With r2SCAN, we obtain for the (103) face of In<sub>2</sub>SrBa<sub>2</sub>O<sub>6</sub> (space group I4/mmm) (terminated by Ba over O) a filled surface-state position with respect to the VB maximum of 0.21 eV, an onset of empty surface states below the bulk CB edge of 0.59 eV and a mean in-plane tensile surface stress of 0.7 N/m.
Calculations on an aluminum-on-silicon substitution in thortveitite-type lutetium disilicate with HSE06 yield a 300 K emission peak width (FWHM) for capture of a CBM electron by the 0 charge state of 0.74 eV.
With r2SCAN+rVV10, we obtain for the (31-1) surface of BaSrCa2Te4 (space group P2/m) (ending in BaCaTe2 (out of BaSrCa2Te4) over BaSrCa2Te4, from the bulk band edges) an ionization potential (IP) of 4.51 eV.
With r2SCAN+rVV10 with HSE06 band edges, we obtain for Sb on Se's site in YSbSe3 (space group P21/m) (site 2e at 0.42 0.25 0.34) a ZPL of the conduction-band-to-defect transition (initial charge state 0) of 0.90 eV, a structural relaxation energy after a defect of charge 0 captures an electron of 0.22 eV, an average phonon energy for electron capture in charge state 0 of 18 meV, a lower limit on the Huang–Rhys factor for electron capture by a center of charge 0 of 12.5, a classical electron capture barrier for charge state 0 of 0.52 eV and an E<sub>em</sub> (radiative e⁻ capture, initial charge 0) of 0.68 eV.
With r2SCAN, we obtain for the (10-1) face of VCa<sub>2</sub>N<sub>3</sub> (space group C2/c) (terminated by CaV over CaN<sub>2</sub>, from the bulk band edges) an ionization potential (IP) of 3.30 eV.
With r2SCAN+rVV10, we obtain for a dilute Ta impurity in moncheite (platinum ditelluride) (remark: it replaces Pt) a ΔH<sub>soln</sub> (at solute saturation) of 1.46 eV, a ΔV of 6.0 Å³ per solute atom and a solute magnetic moment of 0.7 μB.
Calculations on Rb vacancy in RbLiHfS3 (space group Cmcm) with r2SCAN with HSE06 band edges (remark: further charges may be stable) yield a number of unpaired electrons (q = 0) of 1 and a number of unpaired electrons (q = -1) of 0.00.
Calculations on the (10-1) face of ZrCu<sub>2</sub>Sr<sub>2</sub>S<sub>5</sub> (space group C2/m) (terminated by Cu over S) with r2SCAN yield a mean in-plane tensile surface stress of 0.2 N/m.
Calculations on a dilute Cu impurity in Au<sub>2</sub>Ag (space group Immm) with r2SCAN (remark: it replaces Ag; with a chemical potential of -0.12 eV for the replaced atom) yield an enthalpy of solution from the pure element of 0.15 eV.
With r2SCAN with HSE06 band edges, we obtain for a tungsten-site vacancy in WYN<sub>3</sub> (space group C2/c) (in the growth that favours it most) (remark: further charges may be stable) a ΔE<sub>f</sub>(q = +4) with the Fermi energy at the VBM of 2.29 eV, a ΔE<sub>f</sub>(q = +3) with the Fermi energy at the VBM of 2.12 eV, a ΔE<sub>f</sub>(q = +2) with the Fermi energy at the VBM of 2.66 eV, a ΔE<sub>f</sub>(q = +1) with the Fermi energy at the VBM of 4.35 eV, a ΔE<sub>f</sub>(q = 0) with the Fermi energy at the VBM of 5.75 eV and a ΔE<sub>f</sub>(q = -1) with the Fermi energy at the VBM of 8.29 eV.
With r2SCAN, we obtain for the (103) face of Ni<sub>2</sub>LuSi<sub>2</sub> (space group I4/mmm) (terminated by Ni over Si) a mean in-plane tensile surface stress of 0.8 N/m.
Calculations on the (011) face of wittichenite Cu<sub>3</sub>BiS<sub>3</sub> (terminated by S over Cu and S, from the bulk band edges) with r2SCAN yield an ionization potential (IP) of 5.07 eV. In experiments on Cu3BiS3 (P212121), the ionisation energy is 4.98 eV (XPS).
Calculations on the (0001) face of PrTlTe<sub>2</sub> (space group R-3m) (terminated by half a plane of Tl over Te) with r2SCAN+rVV10 yield a surface energy γ of 0.31 J/m2.
With HSE06, we obtain for the (111) surface of AlCr5Se8 (space group F-43m) (ending in half a plane of Cr over Al, from the bulk band edges) an ionization potential (IP) of 5.20 eV.
Calculations on arsenopyrite-type RuSbTe (space group P21/c) with r2SCAN yield an atomic volume of 22.3 Å3/atom.
With r2SCAN, we obtain for the (21-34) face of InBi<sub>3</sub>O<sub>6</sub> (space group R-3) (terminated by O over O and Bi<sub>2</sub>O, from the bulk band edges) an E<sub>vac</sub> − E<sub>CBM</sub> of 2.44 eV.